Simulation summary

I-4 Ni3P(110) on R3m GeTe(11-20)
functional: r2SCAN+rVV10
shortest distance across: 2.28 Å
interface dipole: 0.03 eV

hexagonal Hf (10-10) on top of tetragonal BaAl2Te4 (100)
functional: r2SCAN+rVV10
shortest distance across: 2.77 Å
interface dipole: 0.05 eV

cubic LaTe (100) on top of tetragonal InGaP2 (001) [zincblende (100)]
functional: r2SCAN+rVV10
shortest distance across: 2.89 Å
interface dipole: -1.10 eV

rhombohedral HgIn (01-12) on top of tetragonal Cu2CdSnTe4 (103)
functional: r2SCAN+rVV10
shortest distance across: 2.64 Å
interface dipole: -0.70 eV